DFT results

Q: What does RPBE + transition-state theory with r²SCAN vibrations give for Ni2Si (Pnma) (Si excess of 0.2 at.%) (remark: the same calculation in r2SCAN missed its lab check on diffusion in compounds; a lower path may exist)?
A: The activation energy for net-transport (non-tracer) diffusion of whole formula units along the b axis at 300 °C is 0.83 eV, the common logarithm of the b-axis net-transport diffusivity (not the tracer value) of whole formula units in cm²/s at 100 °C is -19.3, the common logarithm of the b-axis net-transport diffusivity (not the tracer value) of whole formula units in cm²/s at 300 °C is -14.8 and the common logarithm of the b-axis net-transport diffusivity (not the tracer value) of whole formula units in cm²/s at 400 °C is -13.7.

Q: What does binary-encounter-Bethe (BEB) theory on Hartree-Fock orbitals with an ωB97M-V threshold give for gaseous Ir(allyl)(CO)2 (name: (allyl)dicarbonyliridium) (remark: not checked against measurements; Hartree-Fock's electronic state may differ from DFT's)?
A: The total electron ionization (EI) cross-section maximum is 18.2 Å² and the peak position of the electron-impact ionization cross section is 81 eV.

Q: What does CCSD(T)//ωB97X-D3(BJ) give for the gas-phase EI fragmentation pathway MgBr2 + e⁻ → MgBr + Br⁺ + 2e⁻ (remark: not checked against measurements)?
A: The thermodynamic threshold energy at 0 K is 15.77 eV.

Task: estimate the transition-state theory on HSE06-D3(BJ)//r²SCAN+rVV10 result for the reaction O-H* + PO(OMe)3 → O-PO(OMe)2* + MeOH (first ligand exchange) on α-cristobalite SiO2(101) with 4.9 single Si-OH groups per nm² (in-plane supercell area 1.63 nm²) (remark: r2SCAN+rVV10 missed its lab check on barriers).
Answer: log10 of the rate constant in s⁻¹ from the adsorbed state at 400 °C -3.1